Relaxed structures from a DFT study of interstitial O near the interface of amorphous La2O3 on amorphous SiO2

They can include metastable forms and reference structures, such as a clean host or a free molecule. Learned potentials proposed many of the starting structures, and made any amorphous part.

A periodic cell (La36O125Si35, charge +2), relaxed in r2SCAN:
196
Lattice="11 0 0 0 11 0 0 0 26.0342" pbc="T T T"
O 4.611 5.771 0.043
La 4.945 10.454 0.014
Si 1.404 3.888 0.073
O 5.777 8.094 0.294
La 1.372 0.856 0.425
O 1.021 8.205 0.35
O 7.439 10.869 0.622
La 8.793 2.979 0.734
O 10.008 0.443 0.813
O 2.784 3.355 0.818
La 10.384 6.444 0.831
O 0.174 3.302 0.953
O 3.077 10.485 1.091
La 2.872 7.042 1.364
O 6.067 3.232 1.524
O 8.827 5.002 2.161
La 7.279 8.978 2.405
O 5.43 10.543 2.446
O 0.965 6.101 2.562
O 9.604 8.415 2.633
La 6.481 5.297 2.674
O 8.642 2.04 2.835
O 4.135 5.72 2.933
O 1.319 0.87 2.963
La 10.092 0.002 3.257
La 6.406 1.548 3.348
La 2.756 3.82 3.282
O 2.774 8.305 3.4
La 3.207 10.621 3.44
O 6.469 7.454 3.95
O 4.035 2.136 4.119
La 9.641 3.913 4.181
La 0.269 7.563 4.193
O 7.954 10.305 4.355
O 6.959 3.977 4.464
O 1.013 3.686 4.821
La 4.116 7.15 4.927
O 10.156 1.639 5.007
O 0.356 9.79 5.05
O 3.619 4.912 5.571
O 10.053 5.832 5.587
La 1.288 1.511 5.744
O 6.281 1.306 5.771
La 7.559 8.489 5.983
La 5.376 3.523 6.144
O 1.88 7.383 6.103
O 3.013 10.716 6.103
La 8.532 0.999 6.427
La 1.469 5.114 6.739
O 5.42 8.23 6.712
La 1.399 9.389 7.069
La 5.069 10.739 7.367
O 8.794 3.125 7.458
O 7.443 10.3 7.591
O 10.752 0.23 7.714
O 1.558 2.794 7.665
La 8.856 5.633 7.771
O 9.015 7.958 7.76
O 6.246 4.979 7.961
O 5.048 2.028 8.211
O 10.96 5.208 8.567
O 3.446 9.151 8.701
O 2.936 5.358 8.79
La 4.755 6.771 8.979
La 10.623 2.733 9.14
La 7.073 2.979 9.174
La 9.376 9.839 9.163
La 3.201 2.948 9.354
O 4.642 9.391 9.52
O 8.827 1.34 9.919
O 8.6 4.598 10.022
O 0.266 8.797 10.425
La 1.163 5.968 10.486
O 2.501 1.131 10.722
O 1.176 3.623 10.671
O 6.06 6.704 10.991
La 2.477 9.767 10.96
O 3.101 7.259 11.069
O 8.475 9.709 11.319
O 6.608 2.83 11.449
O 4.086 3.881 11.482
La 6.334 8.916 11.8
La 7.928 5.32 12.066
La 8.396 1.171 12.21
Si 5.346 3.285 12.35
O 4.351 10.172 12.44
La 2.074 2.527 12.602
O 10.622 6.294 12.591
O 6.362 0.204 12.699
La 10.163 8.76 12.705
La 4.138 6.163 12.824
O 0.065 1.529 13.005
O 1.358 9.656 13.072
O 4.648 2.042 13.154
O 8.802 3.422 13.211
O 5.86 4.551 13.219
O 1.863 5.048 13.163
O 8.085 7.587 13.336
Si 4.834 0.391 13.5
Si 0.515 5.676 13.815
O 5.621 7.706 13.864
O 9.496 10.754 13.926
O 3.133 0.407 14.081
Si 10.583 0.849 14.409
Si 2.004 10.288 14.419
Si 7.059 7.752 14.608
Si 9.394 3.554 14.705
O 10.657 4.605 14.692
O 0.948 6.941 14.819
O 5.492 0.205 14.998
O 0.821 0.12 15.202
O 9.904 2.1 15.248
O 2.582 8.996 15.25
O 7.277 9.214 15.275
O 3.463 6.396 15.417
O 8.191 4.124 15.655
O 7.355 6.626 15.736
Si 2.215 7.484 15.689
Si 6.519 10.46 15.98
O 5.568 4.812 16.211
Si 7.173 5.155 16.383
O 7.649 0.472 16.575
Si 4.156 5.467 16.628
O 3.035 4.358 17.008
O 5.611 9.882 17.178
O 2.03 7.504 17.297
O 0.943 2.841 17.725
Si 8.204 1.109 17.95
O 4.377 6.487 17.865
O 9.816 1.313 18.024
O 7.548 5.125 17.971
O 7.491 2.538 18.241
Si 2.353 3.478 18.19
Si 3.206 7.473 18.433
O 3.419 2.322 18.562
Si 10.693 2.496 18.709
Si 5.173 9.76 18.705
O 3.811 8.909 18.776
O 9.713 3.786 18.881
Si 8.092 3.901 18.888
O 7.83 0.151 19.179
O 4.86 0.217 19.35
O 1.949 4.366 19.497
O 6.394 9.022 19.512
Si 3.773 1.317 19.78
O 2.616 6.864 19.78
Si 7.621 9.892 20.124
O 0.273 2.091 20.178
O 2.431 0.567 20.28
O 7.594 4.051 20.426
O 9.051 9.163 20.358
Si 2.458 5.47 20.555
O 4.385 2.236 20.979
Si 1.082 1.003 21.069
O 3.88 4.905 21.093
O 0.088 10.752 21.218
O 0.352 8.155 21.268
Si 10.296 9.371 21.393
O 7.04 10.43 21.541
O 1.488 5.856 21.812
Si 4.391 3.587 21.855
Si 7.436 3.806 22.002
Si 1.375 7.42 22.283
O 2.914 8.01 22.251
O 5.865 3.872 22.434
O 1.595 1.588 22.503
O 7.972 2.335 22.487
O 8.165 4.978 22.836
O 9.638 9.39 22.864
Si 6.359 10.137 22.936
O 4.816 9.658 23.024
O 3.472 3.375 23.186
Si 3.937 8.344 23.433
Si 2.441 2.208 23.735
O 6.35 0.546 23.76
O 0.894 7.728 23.802
O 7.204 9.03 23.765
Si 7.572 1.649 23.905
O 4.973 7.181 23.855
Si 8.781 8.692 24
O 9.02 7.113 24.093
Si 8.352 5.64 24.29
O 8.826 0.84 24.572
O 3.365 1.336 24.748
O 1.355 2.975 24.703
O 3.116 8.698 24.816
O 0.997 10.327 24.753
O 7.069 2.747 24.949
Si 1.405 8.817 24.945
O 6.923 5.91 25.061
O 9.297 4.864 25.303
Si 5.591 6.819 25.332
O 9.172 9.289 25.459
La 4.903 3.494 25.609
O 1.415 5.471 25.93
Si 8.864 10.841 25.895

A periodic cell (La36O125Si35, charge -1, net moment 1 μB), relaxed in r2SCAN:
196
Lattice="11 0 0 0 11 0 0 0 26.0342" pbc="T T T"
Si 1.383 3.893 0.045
La 4.931 10.436 0.095
O 5.736 8.077 0.261
O 1.039 8.202 0.333
La 1.35 0.873 0.454
O 7.425 10.828 0.6
O 9.993 0.415 0.812
La 8.758 2.986 0.78
O 2.749 3.338 0.803
O 0.147 3.286 0.895
La 10.368 6.449 0.893
O 3.041 10.496 1.101
La 2.863 6.992 1.389
O 6.105 3.212 1.507
O 8.817 4.959 2.185
La 7.276 8.939 2.438
O 5.401 10.519 2.442
O 9.563 8.281 2.538
O 0.958 6.102 2.561
La 6.475 5.27 2.732
O 8.633 2.015 2.835
O 1.301 0.915 2.908
O 4.121 5.651 2.898
La 10.08 0.009 3.293
La 2.701 3.746 3.329
La 6.394 1.488 3.434
O 2.852 8.287 3.37
La 3.137 10.627 3.495
O 4.065 2.096 4.048
O 6.445 7.418 3.963
La 0.203 7.528 4.206
La 9.584 3.856 4.279
O 7.935 10.236 4.31
O 6.944 3.972 4.487
O 0.954 3.609 4.862
La 4.078 7.083 4.93
O 0.423 9.786 4.912
O 10.08 1.569 5.047
O 3.562 4.834 5.541
O 10.003 5.82 5.57
O 6.345 1.358 5.791
La 1.194 1.454 5.879
O 1.852 7.308 6.01
La 7.489 8.512 6.02
O 2.989 10.732 6.122
La 5.336 3.468 6.167
La 8.501 1.002 6.566
La 1.433 5.089 6.739
O 5.342 8.204 6.729
La 1.394 9.314 7.069
O 8.817 3.183 7.416
O 7.369 10.249 7.608
La 4.966 10.608 7.584
O 10.779 0.121 7.66
O 1.47 2.806 7.737
La 8.81 5.648 7.747
O 9.024 7.973 7.712
O 6.272 4.954 7.929
O 4.996 2.02 8.243
O 10.926 5.275 8.563
O 3.141 9.14 8.607
O 2.894 5.422 8.769
La 4.689 6.909 9.027
La 10.559 2.876 9.248
La 7.028 3.002 9.151
La 9.387 9.812 9.162
La 3.167 3 9.373
O 5.041 9.344 9.721
O 8.778 1.345 9.813
O 8.623 4.566 10.025
La 1.14 6.083 10.438
O 0.227 8.704 10.438
O 2.56 1.174 10.735
O 1.167 3.712 10.706
La 2.6 9.776 10.922
O 6.04 6.647 11.035
O 3.12 7.27 11.062
O 8.514 9.748 11.319
O 6.617 2.877 11.435
O 4.099 3.897 11.498
La 6.288 9.011 11.77
La 7.886 5.332 12.035
La 8.371 1.161 12.172
Si 5.354 3.282 12.359
La 2.111 2.523 12.6
O 10.703 6.304 12.591
O 4.315 10.044 12.561
O 6.394 0.249 12.7
La 10.195 8.774 12.668
La 4.177 6.174 12.791
O 0.066 1.573 12.992
O 1.368 9.705 13.039
O 4.665 2.023 13.133
O 8.797 3.446 13.211
O 5.862 4.527 13.262
O 1.924 5.029 13.272
O 8.163 7.54 13.366
Si 4.846 0.351 13.468
Si 0.555 5.679 13.83
O 5.669 7.653 13.891
O 9.493 10.779 13.913
O 3.124 0.489 14.101
Si 10.583 0.87 14.378
Si 2.019 10.342 14.376
Si 7.112 7.736 14.594
Si 9.402 3.57 14.69
O 10.647 4.641 14.71
O 0.961 6.955 14.848
O 5.466 0.163 15.002
O 0.813 0.137 15.183
O 9.916 2.121 15.246
O 2.58 9.043 15.238
O 7.315 9.204 15.268
O 3.49 6.448 15.432
O 8.203 4.119 15.677
Si 2.232 7.533 15.673
O 7.398 6.644 15.777
Si 6.527 10.442 15.942
O 5.584 4.836 16.23
Si 7.196 5.167 16.383
O 7.649 0.47 16.554
Si 4.174 5.506 16.617
O 3.049 4.397 17.009
O 5.662 9.852 17.181
O 2.052 7.553 17.293
O 0.961 2.85 17.711
Si 8.216 1.105 17.914
O 4.392 6.507 17.877
O 9.83 1.308 18.006
O 7.558 5.125 17.983
O 7.508 2.532 18.226
Si 2.368 3.499 18.171
Si 3.218 7.496 18.425
O 3.434 2.34 18.537
Si 10.709 2.492 18.683
Si 5.198 9.766 18.695
O 3.831 8.925 18.796
O 9.731 3.782 18.863
Si 8.108 3.893 18.877
O 7.847 0.151 19.153
O 4.881 0.236 19.316
O 1.957 4.37 19.491
O 6.402 9.034 19.537
Si 3.792 1.332 19.75
O 2.612 6.872 19.762
Si 7.635 9.913 20.123
O 2.451 0.577 20.246
O 0.286 2.083 20.154
O 9.062 9.173 20.339
O 7.627 4.025 20.419
Si 2.467 5.481 20.544
O 4.401 2.251 20.945
Si 1.104 1.002 21.048
O 3.892 4.916 21.072
O 0.343 8.143 21.25
O 0.119 10.741 21.183
Si 10.305 9.373 21.38
O 7.073 10.474 21.534
Si 4.4 3.595 21.839
O 1.496 5.863 21.798
Si 7.453 3.788 21.998
O 2.906 8.028 22.212
Si 1.376 7.429 22.277
O 5.877 3.879 22.396
O 1.613 1.584 22.475
O 7.971 2.314 22.48
O 8.188 4.956 22.822
O 9.64 9.416 22.841
O 4.822 9.662 22.92
Si 6.359 10.153 22.916
O 3.471 3.374 23.15
Si 3.933 8.377 23.394
O 6.333 0.551 23.748
Si 2.446 2.211 23.727
O 7.204 9.033 23.722
O 4.957 7.204 23.806
O 0.899 7.747 23.784
Si 7.564 1.642 23.912
O 9.017 7.116 23.994
Si 8.78 8.694 23.969
Si 8.352 5.653 24.273
O 8.81 0.816 24.562
O 3.37 1.343 24.729
O 1.352 2.988 24.66
O 0.979 10.339 24.737
O 3.119 8.749 24.765
O 7.062 2.756 24.927
Si 1.407 8.838 24.943
O 6.911 5.945 24.995
O 9.272 4.894 25.309
Si 5.561 6.815 25.288
O 9.171 9.273 25.426
La 4.888 3.458 25.681
O 1.4 5.468 25.899
Si 8.854 10.819 25.895
O 4.58 5.748 25.994

A periodic cell (La36O125Si35, charge +1, net moment 1 μB), relaxed in r2SCAN:
196
Lattice="11 0 0 0 11 0 0 0 26.0342" pbc="T T T"
O 4.619 5.753 0.032
La 4.961 10.438 0.048
Si 1.406 3.891 0.062
O 5.776 8.081 0.289
La 1.38 0.861 0.44
O 1.018 8.201 0.353
O 7.45 10.84 0.606
O 10.014 0.437 0.807
La 8.785 2.973 0.751
O 2.78 3.342 0.81
O 0.172 3.309 0.94
La 10.394 6.431 0.862
O 3.08 10.481 1.092
La 2.871 7.028 1.372
O 6.098 3.218 1.521
O 8.827 4.98 2.169
La 7.304 8.967 2.433
O 5.436 10.542 2.448
O 0.973 6.099 2.567
O 9.604 8.365 2.609
La 6.486 5.284 2.702
O 8.641 2.017 2.837
O 1.326 0.877 2.939
O 4.144 5.708 2.926
La 10.101 0.004 3.265
La 2.742 3.814 3.284
La 6.403 1.532 3.389
O 2.797 8.306 3.392
La 3.198 10.622 3.45
O 6.478 7.44 3.966
O 4.063 2.168 4.11
La 9.647 3.899 4.2
La 0.251 7.553 4.197
O 7.971 10.271 4.362
O 6.959 3.958 4.479
O 1.01 3.667 4.83
La 4.111 7.129 4.923
O 10.156 1.621 5.009
O 0.393 9.802 5.028
O 3.607 4.917 5.591
O 10.033 5.82 5.588
O 6.286 1.29 5.813
La 1.277 1.512 5.758
La 7.551 8.478 6.005
La 5.339 3.479 6.129
O 1.878 7.375 6.095
O 3.041 10.725 6.091
La 8.531 0.982 6.437
La 1.46 5.113 6.731
O 5.421 8.162 6.75
La 1.419 9.397 7.042
La 5.078 10.748 7.386
O 8.795 3.114 7.471
O 7.435 10.282 7.616
O 10.764 0.189 7.732
O 1.54 2.794 7.684
La 8.856 5.63 7.758
O 9.019 7.95 7.77
O 6.228 4.961 7.974
O 5.014 2.016 8.236
O 10.95 5.22 8.569
O 3.438 9.159 8.701
O 2.917 5.38 8.809
La 4.762 6.762 8.912
La 10.601 2.757 9.157
La 7.051 2.991 9.159
La 9.383 9.834 9.153
La 3.181 2.952 9.364
O 4.644 9.379 9.536
O 8.823 1.34 9.948
O 8.594 4.577 10.033
La 1.154 5.998 10.46
O 0.251 8.785 10.473
O 1.153 3.655 10.69
O 2.514 1.142 10.758
La 2.47 9.768 10.931
O 6.075 6.688 10.958
O 3.087 7.297 11.114
O 8.456 9.712 11.329
O 6.58 2.834 11.454
O 4.065 3.895 11.499
La 6.333 8.856 11.738
La 7.925 5.303 12.045
La 8.362 1.156 12.181
Si 5.329 3.305 12.361
O 6.21 0.202 12.54
O 4.382 10.168 12.528
La 2.035 2.537 12.581
O 10.622 6.304 12.601
La 10.173 8.768 12.687
La 4.11 6.162 12.814
O 0.021 1.525 12.987
O 1.391 9.691 13.071
O 4.625 2.084 13.202
O 8.782 3.399 13.209
O 5.856 4.569 13.223
O 1.86 5.047 13.199
O 8.081 7.59 13.315
Si 4.794 0.446 13.555
Si 0.505 5.678 13.823
O 5.616 7.706 13.845
O 9.456 10.756 13.925
O 3.156 0.417 14.178
Si 10.55 0.848 14.394
Si 1.999 10.307 14.438
Si 7.054 7.751 14.583
Si 9.378 3.546 14.696
O 10.633 4.606 14.689
O 0.932 6.938 14.843
O 5.618 0.293 14.963
O 0.794 0.13 15.192
O 9.892 2.099 15.253
O 2.552 9.007 15.278
O 7.272 9.205 15.272
O 3.461 6.417 15.423
O 8.178 4.118 15.651
O 7.353 6.627 15.718
Si 2.2 7.489 15.702
Si 6.551 10.471 15.971
O 5.565 4.819 16.213
Si 7.171 5.161 16.372
O 7.7 0.427 16.615
Si 4.157 5.482 16.623
O 3.036 4.374 17.004
O 5.57 9.928 17.13
O 2.028 7.499 17.314
O 0.954 2.853 17.73
O 4.385 6.496 17.864
Si 8.231 1.116 17.97
O 9.841 1.317 18.046
O 7.555 5.136 17.962
O 7.513 2.551 18.211
Si 2.361 3.497 18.19
Si 3.216 7.481 18.435
O 3.431 2.343 18.561
Si 10.709 2.511 18.719
Si 5.176 9.783 18.668
O 3.823 8.921 18.762
O 9.725 3.8 18.878
Si 8.102 3.911 18.877
O 7.844 0.21 19.235
O 4.865 0.231 19.332
O 6.424 9.049 19.436
O 1.954 4.39 19.492
Si 3.778 1.329 19.773
O 2.642 6.879 19.792
Si 7.627 9.904 20.115
O 0.289 2.115 20.19
O 2.433 0.575 20.261
O 9.059 9.174 20.332
O 7.603 4.043 20.415
Si 2.466 5.483 20.562
O 4.39 2.238 20.975
Si 1.093 1.009 21.068
O 3.883 4.905 21.094
O 0.091 10.761 21.2
O 0.356 8.164 21.259
Si 10.298 9.379 21.38
O 7.016 10.383 21.533
O 1.487 5.867 21.808
Si 4.397 3.587 21.858
Si 7.447 3.795 21.995
Si 1.372 7.432 22.288
O 2.911 8.016 22.254
O 5.876 3.872 22.418
O 1.615 1.579 22.499
O 7.975 2.321 22.473
O 8.182 4.962 22.826
O 9.625 9.399 22.84
Si 6.355 10.123 22.945
O 4.812 9.652 23.032
O 3.477 3.374 23.182
Si 3.932 8.341 23.445
O 6.356 0.541 23.746
Si 2.452 2.204 23.741
O 0.884 7.742 23.799
O 7.207 9.021 23.771
Si 7.58 1.64 23.9
O 4.967 7.173 23.85
O 9.026 7.107 24.047
Si 8.788 8.685 23.987
Si 8.363 5.637 24.282
O 8.832 0.826 24.56
O 3.381 1.337 24.747
O 1.358 2.969 24.692
O 3.111 8.688 24.823
O 1.004 10.332 24.752
O 7.077 2.742 24.935
O 6.929 5.914 25.035
Si 1.4 8.821 24.956
O 9.298 4.866 25.302
Si 5.593 6.808 25.327
O 9.198 9.28 25.437
La 4.91 3.474 25.639
O 1.427 5.468 25.91
Si 8.877 10.827 25.887

A periodic cell (La36O125Si35, charge +2), relaxed in r2SCAN:
196
Lattice="11 0 0 0 11 0 0 0 26.0342" pbc="T T T"
La 4.943 10.449 0.019
Si 1.413 3.864 0.062
O 4.642 5.75 0.09
O 5.767 8.094 0.285
O 0.953 8.164 0.362
La 1.373 0.835 0.458
O 7.441 10.833 0.563
La 8.752 2.945 0.73
O 9.999 0.437 0.804
O 2.776 3.308 0.822
La 10.407 6.343 0.829
O 0.154 3.339 0.941
O 3.071 10.44 1.102
La 2.86 7.053 1.369
O 6.117 3.225 1.516
O 8.813 4.979 2.153
La 7.291 8.987 2.422
O 5.437 10.568 2.443
O 0.971 6.075 2.566
La 6.479 5.292 2.702
O 9.586 8.435 2.672
O 8.634 2.015 2.835
O 4.134 5.727 2.947
O 1.326 0.866 2.96
La 10.086 0.001 3.268
La 2.734 3.839 3.272
La 6.395 1.547 3.391
O 2.758 8.313 3.401
La 3.21 10.622 3.447
O 6.471 7.462 3.971
O 4.056 2.206 4.129
La 9.66 3.906 4.162
La 0.245 7.563 4.177
O 7.947 10.304 4.383
O 6.96 3.959 4.486
O 1.021 3.68 4.836
La 4.101 7.145 4.924
O 10.161 1.647 5.016
O 0.351 9.81 5.065
O 3.611 4.958 5.645
O 10.028 5.808 5.6
La 1.286 1.527 5.741
O 6.252 1.284 5.835
La 7.558 8.486 5.995
La 5.327 3.479 6.126
O 1.861 7.386 6.107
O 3.038 10.722 6.099
La 8.508 0.984 6.406
La 1.445 5.125 6.73
O 5.436 8.146 6.776
La 1.4 9.406 7.037
La 5.071 10.755 7.405
O 8.763 3.079 7.538
O 7.441 10.3 7.638
O 1.545 2.796 7.701
O 10.717 0.227 7.798
La 8.845 5.621 7.759
O 8.992 7.945 7.805
O 6.218 4.948 7.998
O 4.99 2.027 8.259
O 10.943 5.23 8.583
O 3.407 9.128 8.709
O 2.908 5.397 8.87
La 4.79 6.754 8.851
La 10.578 2.722 9.142
La 7.026 2.977 9.202
La 9.358 9.85 9.159
La 3.174 2.964 9.374
O 4.609 9.372 9.545
O 8.81 1.345 10.055
O 8.582 4.572 10.05
La 1.152 6.03 10.441
O 0.29 8.805 10.52
O 1.118 3.675 10.708
O 2.494 1.165 10.819
O 6.098 6.666 10.921
La 2.469 9.783 10.919
O 3.083 7.374 11.204
O 8.495 9.697 11.385
O 6.585 2.866 11.54
O 4.043 3.871 11.577
O 5.956 0.159 11.692
La 6.376 8.771 11.69
La 7.965 5.273 12.059
La 8.313 1.114 12.227
Si 5.337 3.364 12.426
O 4.785 10.634 12.438
La 1.92 2.604 12.547
O 10.592 6.303 12.625
La 10.204 8.766 12.707
La 4.084 6.191 12.841
O 10.977 1.46 12.978
O 1.517 9.699 13.119
O 8.786 3.341 13.223
O 1.85 5.075 13.182
O 5.859 4.641 13.258
O 8.063 7.603 13.307
O 4.68 2.162 13.379
Si 4.761 0.608 13.801
Si 0.489 5.665 13.829
O 5.597 7.824 13.845
O 9.464 10.704 14.003
O 3.334 0.221 14.434
Si 10.555 0.818 14.415
Si 2.02 10.23 14.546
O 6.11 0.349 14.644
Si 7.045 7.751 14.58
Si 9.387 3.504 14.706
O 10.657 4.544 14.665
O 0.905 6.889 14.887
O 0.851 0.161 15.199
O 9.908 2.066 15.277
O 3.465 6.383 15.425
O 2.482 8.938 15.413
O 7.336 9.138 15.383
O 8.196 4.093 15.651
O 7.305 6.572 15.657
Si 2.171 7.394 15.771
Si 6.702 10.503 15.934
O 5.573 4.74 16.195
Si 7.168 5.125 16.356
Si 4.173 5.418 16.606
O 7.805 0.369 16.726
O 3.039 4.316 16.941
O 5.425 10.227 16.883
O 2.031 7.343 17.38
O 0.941 2.884 17.752
O 7.564 5.156 17.939
O 4.426 6.412 17.855
Si 8.269 1.144 18.07
O 9.875 1.329 18.142
O 7.54 2.585 18.176
Si 2.351 3.535 18.186
Si 3.291 7.436 18.425
Si 5.168 9.877 18.442
O 3.889 8.914 18.529
O 3.404 2.389 18.613
Si 10.727 2.554 18.78
O 9.727 3.831 18.92
Si 8.105 3.943 18.875
O 6.52 9.166 19.032
O 4.827 0.238 19.248
O 7.84 0.353 19.402
O 1.958 4.534 19.408
Si 3.756 1.318 19.772
O 2.834 6.946 19.866
Si 7.593 9.897 20.017
O 2.417 0.549 20.249
O 0.348 2.184 20.241
O 9.041 9.194 20.248
O 7.567 4.066 20.397
Si 2.504 5.527 20.558
O 4.393 2.172 21
Si 1.093 1.004 21.079
O 3.856 4.833 21.104
O 0.347 8.203 21.228
O 0.038 10.796 21.166
Si 10.261 9.397 21.324
O 6.796 10.059 21.41
O 1.488 5.915 21.77
Si 4.393 3.53 21.872
Si 7.441 3.808 21.98
Si 1.346 7.469 22.276
O 2.881 8.063 22.292
O 5.872 3.839 22.415
O 1.638 1.514 22.523
O 8.019 2.353 22.453
O 8.149 4.997 22.799
O 9.56 9.39 22.773
Si 6.324 10.038 22.917
O 3.489 3.32 23.208
O 4.774 9.648 23.189
Si 3.888 8.316 23.508
O 6.422 0.509 23.589
Si 7.597 1.626 23.849
Si 2.465 2.15 23.764
O 0.827 7.749 23.784
O 7.195 8.977 23.772
O 4.921 7.133 23.875
Si 8.784 8.672 23.965
O 9.042 7.097 24.063
Si 8.35 5.636 24.267
O 8.849 0.842 24.545
O 1.365 2.917 24.709
O 3.395 1.289 24.776
O 0.995 10.315 24.774
O 7.032 2.68 24.907
O 3.055 8.614 24.886
O 6.924 5.917 25.034
Si 1.349 8.793 24.972
O 9.273 4.823 25.268
Si 5.588 6.804 25.344
O 9.214 9.293 25.396
La 4.911 3.48 25.639
O 1.458 5.441 25.891
Si 8.877 10.828 25.861

A periodic cell (La36O125Si35, net moment 2 μB), relaxed in r2SCAN:
196
Lattice="11 0 0 0 11 0 0 0 26.0342" pbc="T T T"
O 4.593 5.754 -0.002
Si 1.386 3.898 0.055
La 4.932 10.439 0.083
O 5.753 8.08 0.278
O 1.018 8.205 0.35
La 1.357 0.875 0.456
O 7.43 10.838 0.609
O 9.997 0.433 0.809
La 8.76 2.984 0.765
O 2.756 3.349 0.809
O 0.15 3.303 0.918
La 10.368 6.445 0.876
O 3.047 10.493 1.106
La 2.858 7.006 1.384
O 6.102 3.218 1.514
O 8.809 4.972 2.176
La 7.278 8.948 2.437
O 5.406 10.525 2.447
O 0.952 6.097 2.565
O 9.565 8.31 2.56
La 6.471 5.272 2.733
O 8.627 2.019 2.833
O 1.306 0.912 2.927
O 4.121 5.676 2.916
La 10.08 0.012 3.277
La 2.704 3.773 3.312
La 6.384 1.504 3.408
O 2.821 8.294 3.38
La 3.152 10.626 3.487
O 6.45 7.43 3.976
O 4.065 2.138 4.063
La 9.608 3.875 4.23
La 0.209 7.538 4.193
O 7.947 10.251 4.339
O 6.949 3.962 4.495
O 0.966 3.628 4.855
La 4.077 7.098 4.928
O 0.404 9.8 4.936
O 10.097 1.594 5.029
O 3.567 4.864 5.565
O 10.004 5.813 5.582
O 6.291 1.324 5.791
La 1.208 1.47 5.835
O 1.847 7.324 6.027
La 7.503 8.503 6.016
La 5.319 3.453 6.147
O 3.001 10.732 6.113
La 8.471 0.998 6.484
La 1.43 5.099 6.729
O 5.363 8.19 6.757
La 1.383 9.339 7.046
O 8.787 3.142 7.468
O 7.395 10.264 7.617
La 4.979 10.617 7.564
O 10.746 0.173 7.695
O 1.498 2.802 7.72
La 8.814 5.64 7.746
O 9.024 7.965 7.736
O 6.247 4.952 7.957
O 4.998 2.01 8.255
O 10.922 5.248 8.567
O 3.136 9.14 8.591
O 2.886 5.418 8.8
La 4.696 6.889 8.979
La 9.377 9.835 9.141
La 10.566 2.821 9.195
La 7.016 3.016 9.16
La 3.174 2.988 9.361
O 5.021 9.336 9.74
O 8.805 1.346 9.92
O 8.603 4.573 10.041
La 1.145 6.046 10.434
O 0.252 8.757 10.46
O 1.155 3.686 10.7
O 2.554 1.163 10.752
La 2.563 9.759 10.858
O 6.062 6.645 11.007
O 3.115 7.295 11.092
O 8.495 9.737 11.326
O 6.587 2.828 11.465
O 4.082 3.891 11.51
La 6.338 8.891 11.706
La 7.918 5.317 12.047
La 8.365 1.155 12.164
Si 5.341 3.301 12.376
O 6.233 0.206 12.607
La 2.054 2.536 12.57
O 10.667 6.311 12.592
O 4.385 10.178 12.571
La 10.21 8.78 12.661
La 4.148 6.164 12.799
O 0.027 1.54 12.979
O 1.428 9.706 13.037
O 4.638 2.09 13.229
O 8.787 3.403 13.21
O 5.87 4.557 13.247
O 1.895 5.039 13.232
O 8.135 7.571 13.335
Si 4.803 0.454 13.588
Si 0.532 5.679 13.82
O 5.645 7.69 13.852
O 9.459 10.77 13.916
O 3.158 0.44 14.2
Si 10.556 0.857 14.381
Si 2.008 10.314 14.415
Si 7.087 7.751 14.574
Si 9.391 3.553 14.69
O 10.64 4.618 14.685
O 0.946 6.94 14.848
O 5.595 0.293 15.016
O 0.793 0.122 15.175
O 9.91 2.109 15.254
O 2.559 9.017 15.268
O 7.291 9.212 15.26
O 3.48 6.431 15.428
O 8.194 4.124 15.657
O 7.372 6.641 15.736
Si 2.215 7.499 15.693
Si 6.568 10.463 15.975
O 5.581 4.828 16.222
Si 7.189 5.171 16.372
O 7.718 0.43 16.607
Si 4.172 5.493 16.621
O 3.049 4.384 17.005
O 5.623 9.895 17.156
O 2.04 7.512 17.309
O 0.963 2.855 17.726
O 4.393 6.5 17.872
Si 8.242 1.113 17.963
O 7.567 5.138 17.966
O 9.852 1.313 18.052
O 7.526 2.548 18.211
Si 2.369 3.506 18.184
Si 3.222 7.487 18.433
O 3.435 2.351 18.561
Si 10.72 2.512 18.716
Si 5.188 9.779 18.682
O 3.829 8.926 18.767
O 9.736 3.8 18.875
Si 8.113 3.91 18.875
O 7.843 0.199 19.219
O 4.87 0.237 19.323
O 1.952 4.398 19.485
O 6.414 9.049 19.487
Si 3.784 1.333 19.768
O 2.64 6.885 19.787
Si 7.627 9.917 20.131
O 0.3 2.116 20.188
O 2.44 0.576 20.256
O 9.057 9.181 20.341
O 7.617 4.038 20.413
Si 2.464 5.49 20.558
O 4.394 2.241 20.971
Si 1.101 1.009 21.067
O 3.879 4.906 21.088
O 0.099 10.761 21.194
O 0.346 8.163 21.259
Si 10.297 9.385 21.386
O 7.034 10.43 21.543
O 1.485 5.873 21.804
Si 4.396 3.59 21.855
Si 7.449 3.796 21.994
O 2.901 8.029 22.241
Si 1.367 7.437 22.289
O 5.876 3.883 22.401
O 1.621 1.578 22.496
O 7.968 2.32 22.474
O 8.184 4.964 22.82
O 9.625 9.416 22.845
Si 6.347 10.145 22.942
O 4.806 9.664 22.986
O 3.477 3.373 23.176
Si 3.925 8.364 23.429
Si 2.45 2.208 23.744
O 6.335 0.556 23.751
O 4.956 7.194 23.832
O 0.883 7.75 23.797
O 7.198 9.035 23.755
Si 7.565 1.648 23.906
O 9.013 7.118 24.019
Si 8.777 8.696 23.982
Si 8.351 5.649 24.275
O 8.81 0.825 24.564
O 1.351 2.982 24.678
O 0.988 10.34 24.75
O 3.374 1.343 24.751
O 3.107 8.719 24.804
O 7.064 2.761 24.927
O 6.913 5.932 25.012
Si 1.396 8.834 24.958
O 9.279 4.885 25.302
Si 5.572 6.814 25.31
O 9.179 9.282 25.436
La 4.893 3.47 25.668
O 1.403 5.474 25.903
Si 8.856 10.828 25.895
